Simulation summary

crystal & method & remark & result \\
\hline
Pnma Sb2S3(100) on C2/m Sb2AsS2(20-1) & r²SCAN+rVV10 & - & work of separation 0.340 J/m^2; shortest distance across the interface 3.09 angstrom; interface dipole potential step ΔV 0.0685 eV \\
junction between Ga0.8125Al0.1875N and Ga0.625Al0.375N, (101̄0) orientation, at the in-plane lattice constant of Ga0.8125Al0.1875N & HSE06 + spin-orbit coupling & - & ΔEc (Ga0.625Al0.375N relative to Ga0.8125Al0.1875N) 0.182 eV; calculated band gap of Ga0.8125Al0.1875N 3.62 eV; calculated band gap of Ga0.625Al0.375N 3.94 eV \\
Fm-3m Al(100) on I-42d CuInTe2(001), fit 2 & r²SCAN+rVV10 & this method failed a lab check: work of separation & work of separation 1.13 J/m^2 \\
α-Ga(111)/rhombohedral LaCuO₂(112̄0) stack & r²SCAN+rVV10 & this method failed a lab check: work of separation & work of separation 0.943 J/m^2 \\